Crystal, Space group, System, Functional, Remark, Result
H₂ adsorbate on a clean AlN(10-10) substrate, -, "coverage 1.08 per nm², reacted: split into H (on N) and H (on Al), 1 H-H bond opened", RPBE-D3//r2SCAN+rVV10, not checked against measurements; other products may be lower, reactive adsorption energy from the gas (negative if exothermic) -1.26 eV
elementary step MoO(OH)Cl* → MoO(OH)* + Cl* on β-Mo₂N(001) (Mo/N termination), -, -, rev-vdW-DF2, this method puts whole depositions too far uphill, reaction energy (each species adsorbed separately) -0.30 eV
FeSi-type ruthenium monosilicide, -, "sulfur atom occupying a silicon lattice site, optimal growth conditions for doping, S at -1.05 eV and Si at -1.32 eV on a chemical-potential scale where the pure elements are 0", r2SCAN with HSE06 band edges, an unsure finite-size correction; not checked against measurements, formation energy with Fermi level at valence band top (charge +2) 0.96 eV; formation energy with Fermi level in mid gap 1.70 eV
polar orthorhombic (Pca21) HfO₂, -, "on a (001) polar-phase template at -1% epitaxial strain, each phase in its own minimum-energy orientation", DFT-LDA, not checked against measurements, shortest edge of the pseudocubic cell 4.928 Å; middle edge of the pseudocubic cell 5.032 Å; longest edge of the pseudocubic cell 5.131 Å
hydroxylated wz-ZnO(0001) (5.6 μ-OH nm⁻²), -, "surface Zn atom (bonded to 5 O; 1.1 Å below the adsorbate-free surface's top heavy atom; one of 2 alike) beside intact adsorbed MeOH, at a coverage of 0.92/nm²", PBEsol ΔSCF on r2SCAN+rVV10 geometries, "the slab has an unscreened polarization field; the slab's own field lowers the top's lines by roughly 0.2 eV against the substrate's; its calibration, in a metal, may not carry over; a bond of the surface opens", "core-level Zn 2p3/2 binding energy (from the vacuum level of the adsorbate-free surface, calibrated to one measured line) 1024.24 eV"
"O vacancy near the SiO₂/Si₀.₇₅Ge₀.₂₅(001) interface, Si₀.₇₅Ge₀.₂₅ coherently strained to Si", -, "distance to interface 2 = 4.5 Å, in a-SiO₂, Si coordination number 2", TASK, one site in one model; one charge is only metastable; the same calculation in HSE06 missed its lab check, transition level above valence band of Si0.75Ge0.25 (+1/0) -2.91 eV
gas-phase reaction NiCp2 + NH3 → NiCp(NH2) + CpH, -, -, r2SCAN-D4//PBE0-D3(BJ), not checked against measurements; the saddle lies below the separated products; the barrier from the reactants' complex may be much higher, "activation enthalpy at 298 K (one step, from separated reactants) 124.6 kJ/mol"
α-quartz SiO2, P3221, "Ga on Si's site next to N on O's site, charge -1, spin 1/2, about C1 symmetry, nucleus: O with 2 Si at 1.61 to 1.63 Å, 2.68 Å from the atom with the most spin", HSE06 hybrid DFT, -, principal ¹⁷O hyperfine value (smallest in size) 1.26 MHz; principal ¹⁷O hyperfine value (middle in size) 1.40 MHz; principal ¹⁷O hyperfine value (largest in size) -17.3 MHz; core-polarization part of the isotropic ¹⁷O hyperfine coupling 4.87 MHz
K atom inserted into amorphous CaMgSi₂O₆, -, "total charge +1, EF halfway between the band edges, sample mean over cells with the metal at each cell's lowest-energy site", r2SCAN meta-GGA, not checked against measurements; a learned potential made the glass, solution energy (against bulk K) -1.78 eV; solution energy (against a free K atom) -2.62 eV
the gas-phase dissociative ionization e⁻ + Si(NH2)(NMe2) → Si(NH2)⁺ + NMe2 + 2 e⁻, -, -, CCSD(T)//ωB97X-D3(BJ), not checked against measurements, thermochemical threshold energy at 0 K 10.61 eV
gaseous RuF3(OH)⁺, -, "doublet, cation of: trifluoro(hydroxo)ruthenium", ωB97X-D3(BJ), -, shortest Ru-F distance (center to ligand) 1.751 Å; longest Ru-F distance (center to ligand) 1.799 Å; Ru-O distance 1.762 Å; smallest F-Ru-F angle 100 degrees; largest F-Ru-F angle 132 degrees; smallest F-Ru-O angle 93 degrees
bare (0001) face of cobalt, -, "reaction BuPO3H2 → C4H10O3P* + H* (by C-H scission; BuPO3H2 = butylphosphonic acid), 1.47 nm² supercell", r2SCAN+rVV10, this method missed its lab check on barriers, activation barrier (from the adsorbed state) 1.23 eV; transition-state energy (relative to the separated reactants) -0.52 eV
a-Al₂O₃ with an OH site density of 7.2 sites/nm², -, "reaction OH* + BuCCH → C6H9* + H2O (BuCCH = 1-hexyne), cell footprint 1.11 nm², gas pressure set to 10 Pa", transition-state theory on optB88-vdW//r2SCAN+rVV10, not checked against measurements; one patch of a glass that a learned potential made; the slab has a lower form, Arrhenius activation energy of desorption of the gaseous product (250 °C) 0.97 eV; log10 of the rate constant of desorption of the gaseous product in s⁻¹ (250 °C) 7.4
"freestanding (011)-oriented Hf₀.₅Zr₀.₅O₂ thin film 8 cation layers thick, cut from the ferroelectric orthorhombic Pca2_1 phase", -, "polar axis c, Hf and Zr in alternate planes, with 2 × (F⁻ added on the positive face and O replaced by F on the negative face) per 37 Å² cell, faces named by its polarization as cut", r2SCAN+rVV10, "not checked against measurements; the film left that phase as it relaxed, and what it became depends on the search", change from the bulk in the spacing between cation layers 1 and 2 (counted from the polarization's positive face) -14.6 %; change from the bulk in the spacing between cation layers 2 and 3 (counted from the polarization's positive face) 3.4 %; change from the bulk in the spacing between cation layers 3 and 4 (counted from the polarization's positive face) -4.1 %; change from the bulk in the spacing between cation layers 4 and 5 (counted from the polarization's positive face) -4.6 %; change from the bulk in the spacing between cation layers 5 and 6 (counted from the polarization's positive face) -4.2 %; change from the bulk in the spacing between cation layers 6 and 7 (counted from the polarization's positive face) 3.3 %
monocation [VO(C₆H₇O₇)(OH)(H₂O)]⁺ in water solution, -, "distorted octahedral, singlet, ligand bound by 1 alcohol O and 2 carboxyl O, protonated at carboxyl O ×3; ligand, in any protonation state: citrate", B3LYP-D4/C-PCM with no outer waters, -, bond length from V to the ligand's alcohol O 1.802 Å; shortest bond length from V to the ligand's carboxyl O 2.098 Å; longest bond length from V to the ligand's carboxyl O 2.375 Å; bond length from V to oxo 1.569 Å; bond length from V to hydroxide 1.779 Å; bond length from V to water 2.057 Å
dissociation of gas-phase AsO₂⁺ into AsO⁺ and O, -, -, ωB97M-V//ωB97X-D3(BJ), not checked against measurements, dissociation energy at 0 K 1.36 eV
wet-etch reaction in which aqueous OH⁻ cleaves the P-O bond of PO(OH)₂-OPO(OH)₂ (a molecular model of phosphosilicate glass), -, "with 3 extra water molecules treated explicitly, 1 mol L⁻¹ etchant, via a dissociative pathway", LC-ωPBE-D3(BJ)/SMD//B3LYP-D4, this method missed its lab check, "Gibbs energy of the reactant complex relative to the separated reactants (25 °C) -117.6 kJ/mol; Gibbs energy of the intermediate relative to the separated reactants (with the bond broken and nothing in its place, 25 °C) 8.3 kJ/mol; Gibbs energy of the product complex relative to the separated reactants (25 °C) -142.3 kJ/mol"
amorphous 1:1:4 indium-gallium-zinc oxide, -, "O atom (neighbours Ga at 1.82 Å (which has 4 O), Zn at 1.98 Å (4 O), Zn at 1.99 Å (4 O); 2.93 Å from the defect) at an O vacancy holding one H (charge -1; as H on metal; the missing O was bonded to 1 In, 1 Ga and 2 Zn; nearest metals Zn at 1.6 Å, In at 1.6 Å, Zn at 2.1 Å, Zn at 2.4 Å and Ga at 2.9 Å)", HSE06 on r2SCAN geometries, "such values missed their lab check; a learned potential made the glass; it may ionize in a larger cell; metals trap two of the electrons, and in HSE06 such forms are almost never as stable as charge +1; the sign means little, as η is near 1", quadrupole coupling C_Q of ¹⁷O -3.62 MHz; field-gradient asymmetry η 0.94
amorphous In-Ga-Zn oxide (In:Ga:Zn = 1:3:6), -, "In atom (with a share of the trapped electrons; neighbours O at 2.18, 2.22, 2.28 and 2.28 Å; nearest metal Zn at 2.94 Å; 2.71 Å from the defect) at interstitial H (charge -1; as a hydroxyl; nearest metals Zn at 2.4 Å, Zn at 2.4 Å, Zn at 2.6 Å, Zn at 2.7 Å and In at 2.7 Å)", r2SCAN meta-GGA, "such values missed their lab check, which had only other elements; a learned potential made the glass; it may ionize in a larger cell; metals trap two of the electrons, and in HSE06 such forms are almost never as stable as charge +1", quadrupole coupling C_Q of ¹¹⁵In -223 MHz; field-gradient asymmetry η 0.18
4H-SiC, P63mc, "Ni on Si's site, 4H polytype, charge 0, spin 1, on the hexagonal site of Si, about Cs symmetry, nucleus: C with 3 Si at 1.86 Å and 1 Ni at 1.95 Å, 1.95 Å from the atom with the most spin", DD-PBE0 on HSE06 geometries, -, isotropic ¹³C hyperfine coupling a 25.8 MHz; axial ¹³C hyperfine coupling b (A∥ = a + 2b) 11.0 MHz; net spin on the atom (in its Voronoi cell) 0.244 electrons
zinc-blende GeSi, F-43m, interstitial Mg, HSE06 hybrid DFT, -, "distance from the Mg atom to its nearest neighbour, Si (charge +2) 2.53 Å; distance from the Mg atom to its nearest neighbour, Si (charge +1) 2.53 Å"
an isolated pair of neutral Ge and I atoms, -, "lowest electronic state found, classical scattering by the repulsive part of the potential, by centre-of-mass energy", scalar-relativistic LDA, not checked against measurements, momentum-transfer cross section (at 100 eV) 4.80 Å²; momentum-transfer cross section (at 300 eV) 3.01 Å²; momentum-transfer cross section (at 1000 eV) 1.68 Å²; momentum-transfer cross section (at 3000 eV) 0.881 Å²
a-Si₃N₄ with 4.3 NH₂/nm² and 4.3 NH/nm², -, "reaction [C2H3O2]* + Ru(dmbd)(CO)3 → [C2H3O2]Ru(dmbd)(CO)2* + CO (Ru(dmbd)(CO)3 = tricarbonyl(2,3-dimethylbutadiene)ruthenium) at a full inhibitor layer of acetic acid (bound by AcOH + NH2* → C2H3O2* + NH3; 4.3 per nm²), less one molecule per cell,, cell footprint 1.16 nm², gas pressure set to 10 Pa", transition-state theory on optB88-vdW//r2SCAN+rVV10, not checked against measurements; an unconfirmed saddle; its edge-sharing tetrahedra may be unusually reactive; one patch of a glass that a learned potential made; the slab has a lower form; with estimated vibrations, log10 of the rate constant of the reaction from the adsorbed state in s⁻¹ (250 °C) -5.2
the gas-phase reaction InH2(OH) → InH + H2O, -, -, ωB97M(2)//PBE0-D3(BJ), not checked against measurements, reaction enthalpy at 298 K 43.1 kJ/mol
bare Al(111), -, "Mo atom (in Cl2MoO; bonded to O and 2 Cl, and to 3 Al of the surface) of the adsorbed product of the step MoO2Cl2 → MoOCl2* + O*, coverage 0.91 per nm²", PBEsol ΔSCF on r2SCAN+rVV10 geometries, not checked against measurements; the product may have lower forms; about the mean of a spin-split line; less sure for a transition metal in a compound, "core-level Mo 3d5/2 binding-energy shift (relative to Mo bonded to 2 O and 2 Cl in gaseous MoO2Cl2, after adding the adsorbate-free surface's work function) -6.86 eV"
amorphous phase of InGaZnO₄ (270 K/ps quench), -, "Ga atom (bonded to 4 O at 1.82 to 1.94 Å), pristine, quenched model 2", r2SCAN meta-GGA, such values missed their lab check; a learned potential made the glass, quadrupole coupling C_Q of ⁷¹Ga 20.3 MHz; field-gradient asymmetry η 0.78
rhombohedral perovskite lanthanum aluminate, -, "Cᵢ migration, path: the lowest for long-range travel within one plane, charge +4", HSE06 hybrid DFT, "rough, as the host's stress is far from linear; a rival form or path lies close; depends on the cell's size; not checked against measurements", migration volume (positive if pressure raises the barrier) 3.6 Å³; slope of the migration barrier with tensile biaxial strain in the (001) plane 156 meV/%; slope of the migration barrier with tensile strain under uniaxial stress along [100] (minimum over orientations) -56 meV/%; slope of the migration barrier with tensile strain under uniaxial stress along [100] (maximum over orientations) 162 meV/%
CH₃C(O)NCH₂ on Cu(111), -, -, optB88-vdW//rev-vdW-DF2, the same calculation in rev-vdW-DF2 missed its lab check on binding energies, harmonic free energy of adsorption at 10 Pa (200 °C) 0.11 eV; harmonic free energy of adsorption at 10 Pa (300 °C) 0.40 eV; harmonic free energy of adsorption at 10 Pa (400 °C) 0.69 eV
TiSi₂ (titanium disilicide), "Fddd, orthorhombic", "Clᵢ migration, at rest Cl takes a site of Si and pushes that atom out, with a the shortest axis and c the longest", r2SCAN meta-GGA, not checked against measurements; by separate channels that join only at a higher energy, migration barrier for diffusion within the (010) plane (without zero-point energy) 1.29 eV; migration barrier for diffusion within the (010) plane (with zero-point energy) 1.29 eV
3C-SiC (F-43m) containing 1.8×10²¹ cm⁻³ of substitutional Sn_Si (3.7% of the Si sublattice), -, "periodic dopants in the neutral charge state, lattice vectors of the r2SCAN-relaxed undoped host, spin-orbit effects omitted", LAK on r2SCAN geometries, not checked against measurements, number of free carriers per dopant in the host's bands 0.00
splitting of Si(CH₃)(OH)₂–OH (a cluster mimicking low-k organosilica) at the Si–O bond by HF and H₃O⁺ acting together in water, -, "3 more waters included explicitly, 1 mol dm⁻³ etchant with its components already associated, proceeds associatively", ωB97M-V/C-PCM//B3LYP-D4, this method missed its lab check; the change with temperature is unreliable, "log10 of the Eyring rate per bond in s⁻¹ (80 °C, 1 mol/L of preassociated etchant) 1.1"
Al atom inserted into amorphous Na₂Si₂O₅, -, "defect charge 0, energetically preferred site of each cell, arithmetic mean over cells", HSE06 on r2SCAN geometries, not checked against measurements; a learned potential made the glass; charge or spin leaves the guest in some cells, solution energy (against a free Al atom) -2.72 eV